{"compound": "CsMgBr3", "space_group": "P63/mmc", "method": "PBE0", "theoretical largest energy gap near the Fermi level [eV]": 6.015, "theoretical highest occupied to lowest unoccupied eigenvalue gap [eV]": 6.015}
{"compound": "BaNiGa2", "space_group": "No. 63", "system": "Fe substitutional on Ni, 1/8 substitution", "method": "r²SCAN+rVV10", "electronic density of states near the Fermi level (within about 0.4 eV) [states/eV per atom]": 0.557, "spin polarisation near the Fermi level [%]": -2.94, "largest single-site spin moment (m_max) [μB]": 2.704}
{"compound": "SrCa2In2Ge", "space_group": "No. 63", "method": "TASK", "electronic density of states near the Fermi level (within about 0.4 eV) [states/eV per atom]": 0.337}
{"compound": "β-selenium(IV) oxide", "system": "Cr substitutional on Se (site 2 of 2), 1/8 substitution", "method": "HSE", "remark": "doubtful: it includes the strain energy of another functional's geometry", "ΔE_sub [eV]": -2.70}